Calculated properties

When LaNd2O4 (space group R-3m) is calculated with a learned potential, on slabs that it relaxed and DFT didn't, the area-weighted surface energy of the Wulff shape (MLIP-relaxed slabs, no DFT relaxation) is 0.98 J m⁻², the area fraction of the dominant facet family in the Wulff shape (MLIP-relaxed slabs, no DFT relaxation) is 29 %, the flatness of the Wulff construction from slabs optimized with a machine-learned interatomic potential and not with DFT is 1.26, the elongation of the equilibrium crystal shape from slabs relaxed with a machine-learned potential rather than DFT is 1 and the Wulff shape sphericity (MLIP-relaxed slabs, no DFT relaxation) is 0.93. We ran a learned potential, on slabs that it relaxed and DFT didn't on C8Sc (space group P6/mmm) and found that its area-weighted surface energy of the Wulff shape (MLIP-relaxed slabs, no DFT relaxation) is 1.30 J m⁻², its area fraction of the dominant facet family in the Wulff shape (MLIP-relaxed slabs, no DFT relaxation) is 31 %, its flatness of the Wulff construction from slabs optimized with a machine-learned interatomic potential and not with DFT is 2.01, its elongation of the equilibrium crystal shape from slabs relaxed with a machine-learned potential rather than DFT is 1 and its Wulff shape sphericity (MLIP-relaxed slabs, no DFT relaxation) is 0.88.